DFT results

compound & system & functional & remark & mean polar displacement Δ_Ti along c [Å] \\
\hline
perovskite BaTiO3 with 1 Ca for Ti and 1 O vacancy in 8 formula units & lowest arrangement found, stress-free, space group P1, pseudocubic axes a ≤ b ≤ c & r²SCAN+rVV10 & not checked against measurements; functionals give different space groups; includes local shifts around the defects & 0.181 \\